Simulation summary

Calculations on HfS3TeW (P3m1) (lattice parameters set to WMoS3Te values) with LDA yield a density of states within about 0.2 eV of the Fermi energy of 0.604 states/eV per atom.
Calculations on CN3Nb2V2 (Imm2) (under uniaxial strain of -3% in the [001] direction) with PBE yield a density of states within about 0.2 eV of the Fermi energy of 0.473 states/eV per atom.
Calculations on Si2Sn2SrTa (Amm2) with PBEsol yield an average volume per atom of 22 Å³ per atom.
With PBE, we obtain for Cr4MgO8 (F-43m) (remark: doubtful) a density of states within about 0.4 eV of the Fermi energy of 0.512 states/eV per atom and a spin polarization P close to the Fermi level of 99.93 %.
Calculations on Ca3CdCl12Rb4 (Im-3m) (under uniaxial strain of +0.75% in the [001] direction) with PBEsol yield a theoretical Eg^dir of 4.500 eV.
Calculations on HfN3Ti2 (P-3m1) (-1.6% (11-20) biaxial strain) with MACE-MPA-0 (machine-learned potential) yield an energy relative to the unstrained structure of 8.477 meV per atom and a ⟨σ∥⟩ (tension positive) of -8.465 GPa.
With r2SCAN+rVV10, we obtain for CrHf2N4Ti (P2/m) (+3% (100) biaxial strain) a density of states within about 0.2 eV of the Fermi energy of 0.452 states/eV per atom, a spin polarization P close to the Fermi level of 12.89 % and a max. atomic spin moment ms of 2.513 Bohr magnetons.
Calculations on I2Mn (C2/m) (under uniaxial strain of +0.8% in the [010] direction) with rev-vdW-DF2 (remark: doubtful) yield an average electron effective mass of 1.41 m_e.